Simulation summary

PbCdI4 (lead cadmium iodide) (P3m1), +3.6% biaxial strain parallel to (0001), zero out-of-plane strain
functional: HSEsol
remark: doubtful: the step to a band edge, which was taken from another method's bands, may not hold here
computed lowest direct bandgap: 2.919 eV

AgBrClIn (Amm2)
functional: LDA (VWN)
computed lowest direct bandgap: 1.678 eV

Mo4S4SeTe3 (Cm), +1.6% biaxial strain parallel to (100), zero out-of-plane strain
functional: GLLB-SC
computed lowest direct bandgap: 0.379 eV

BaPbTi2O6 (barium lead titanium oxide) (Imm2), -1.5% biaxial strain parallel to (001), zero out-of-plane strain
functional: r2SCAN
computed lowest direct bandgap: 2.793 eV

ordered Sn0.1Si0.9 (I-4)
functional: HSE06@PBE
computed lowest direct bandgap: 1.774 eV

BaHfS3 (P63/mmc)
functional: HSEsol
computed lowest direct bandgap: 0.842 eV

CaPbTi2O6 (calcium lead titanium oxide) (Pmm2)
functional: HSEsol
computed lowest direct bandgap: 4.307 eV

KSrH3 (potassium strontium hydride) (Pm-3m)
functional: GW (G0W0@PBE)
computed lowest direct bandgap: 3.293 eV